Computed values

ThFePN (P4/nmm); r²SCAN; mean atomic volume: 17.1 A^3/atom
CsNaRuF₆ (P312, trigonal); HSE; calculated energy gap: 2.51 eV
RbAuNpSe3 (Cmcm); r2SCAN+rVV10; electron effective mass along a: 2.3 m_e; electron effective mass along the c axis: 5.2 m_e
Ga₂NpCl₆ (P4₂/mnm, tetragonal); r2SCAN+U; average Ga Bader charge: 0.80 e; average Np Bader charge: 2.35 e; average Cl Bader charge: -0.66 e
Mn₂ZrO₆ (C2/m, monoclinic); HSE; calculated energy gap: 2.45 eV
TlBi₂NpO₈ (C2/m, monoclinic); r²SCAN; conduction-band density-of-states effective mass: 31 m_e; Nc at 300 K: 4.3e+21 cm^-3; energy separation between the two lowest conduction bands: 0.27 eV; mh: 1.5 m_e; DOS effective mass m*_DOS (holes): 3.1 m_e; effective density of states for holes at T = 300 K: 1.3e+20 cm^-3
Ti₅Rh₄Pt (P4/mmm, tetragonal); r²SCAN; normalized volume derivative of the magnetic moment, (V/M)(dM/dV): 2.11; inverse volume compressibility: 195 GPa
AgSn2TeSe2 (Cmc21); HSE; calculated Eg^SOC: 0.00 eV
AuHfF₆ (I4/mmm, tetragonal); r²SCAN; conduction-band density-of-states effective mass: 1.0 m_e; Nc at 300 K: 2.6e+19 cm^-3; energy offset of the next same-spin conduction band: 3.40 eV; ΔE from CBM to opposite-spin CBM: 3.17 eV; mh: 1.4 m_e; DOS effective mass m*_DOS (holes): 4.3 m_e
Sr₄PBr₅ (C2/m, monoclinic); r2SCAN+rVV10; energy above the ground-state hull: 19 meV atom⁻¹; cohesive energy: 4.04 eV/atom; density: 3.73 g/cm^3
PbTa₃(PO₄)₆ (R3, rhombohedral); r²SCAN; Pb 6s orbital occupancy per atom: 1.4; centroid of the occupied Pb 6s PDOS (E_VBM = 0): -5.89 eV; Pb 6p orbital occupancy per atom: 0.9; centroid of the occupied Pb 6p PDOS (E_VBM = 0): -5.94 eV; Ta 5d orbital occupancy per atom: 2.3; centroid of the occupied Ta 5d PDOS (E_VBM = 0): -6.48 eV
CsTlGeS3 (P-1); r2SCAN+rVV10; energy above the ground-state hull: 0.0 meV atom⁻¹; cohesive energy: 3.58 eV/atom; density: 4.66 g/cm^3; formation enthalpy with spin-orbit coupling: -0.820 eV/atom